1. AuC₁₂F₂₃ (P1, No. 1): HSE06 calculated bandgap 3.85 eV
2. NaZr₆AlBi (P4/nmm, No. 129): r2SCAN net spin moment 0.00 μ_B/atom
3. (111)-oriented LaWN₃ surface (Pna2₁, No. 33): r2SCAN (remark: may be polar) γ_surf 1.51 J m⁻²
4. Na2BiSbO6 (Pnn2): r2SCAN incompressibility 102 GPa